Simulation summary

crystal, space group, case, theory, remark, electron affinity [eV], expt.
CsTl2NbTe4, I-42m, "(100) surface, 12.3 Å film", HISS, -, 3.8, -
SrLi2Se2, "P-3m1, #164", "(11-20) facet, 10.7 Å thick film", SG4, -, 2.0, -
rutile SnO2, P42/mnm, "(101) surface, 5.3 Å film", HSE06, -, 6.0, SnO2 (P42/mnm): electron affinity = 4.9 eV
PbSnSSe, R-3m, "(10-10) surface, 4.8 Å film", WC, doubtful: a label or description may not fit the structure that was computed, 4.1, -